DFT results

Calculations on the (105) Ba3Au4Sn4 surface (Immm) with r2SCAN yield a work function of 3.49 eV.
Calculations on the (0001) Co2PdTe6 surface (P-31m) (spin polarisation off) with r2SCAN+rVV10 yield a work function of 5.04 eV.
With r2SCAN, we obtain for the (100) ScMn2Ga5 surface (I4/mmm) a work function of 4.23 eV.
Calculations on the (105) Dy5AuTl4 surface (P4/mmm) with r2SCAN yield a work function of 3.77 eV.
With PBEsol, we obtain for the (103) Ir3Si surface (I4/mcm) a work function of 5.08 eV.
With r2SCAN, we obtain for the (103) HoWC2 surface (Pnma) a work function of 3.47 eV.
Calculations on the (100) Ti2CO surface (I41/amd) with r2SCAN yield a work function of 2.74 eV.
Calculations on the (120) surface of La11Ru4Cd9 (Cmmm) with r2SCAN yield a work function of 2.86 eV.
Calculations on the (110) Ti7W8 surface (P42/mnm) with r2SCAN yield a work function of 4.13 eV.
Calculations on the (001) surface of ScTiO (P4/nmm) with PBEsol yield a work function of 1.62 eV.
Calculations on the (10-1) Zr2Se3 surface (C2/m) with r2SCAN+rVV10 yield a work function of 4.04 eV.
With r2SCAN, we obtain for the (01-12) Sc3Sb2Se surface (P-3m1) a work function of 3.61 eV.
With r2SCAN, we obtain for the (131) surface of YNiSi2 (Cmcm) (no spin) a work function of 4.04 eV.
Calculations on the (0001) Y3IrO6 surface (R-3) with r2SCAN yield a work function of 4.71 eV.
With r2SCAN, we obtain for the (001) Ta3C2 surface (Immm) a work function of 4.07 eV.
With r2SCAN, we obtain for the (10-11) Os surface (P63/mmc) a work function of 5.29 eV. In the lab, Os (hcp, P63/mmc) shows a work function of 5.93 eV.
With r2SCAN, we obtain for the (211) Nb4CrSi3 surface (I4/mcm) a work function of 3.68 eV.
With r2SCAN, we obtain for the (131) Sc3SbSe2 surface (C2/c) a work function of 3.38 eV.
Calculations on the (332) Th2Tl surface (I4/mcm) with r2SCAN yield a work function of 3.52 eV.
Calculations on the (110) surface of Ti4VGe3 (I4/mcm) with r2SCAN yield a work function of 4.52 eV.
Calculations on the (100) YNi2Ga5 surface (Immm) (spin polarisation off) with r2SCAN yield a work function of 4.45 eV.
Calculations on the (001) Pd3Pt2 surface (I4/mmm) with r2SCAN yield a work function of 5.04 eV.
With r2SCAN+rVV10, we obtain for the (111) CuRh2Se4 surface (Fd-3m) a work function of 4.96 eV.
Calculations on the (111) surface of L12 TiIr3 (Pm-3m) with r2SCAN yield a work function of 5.01 eV.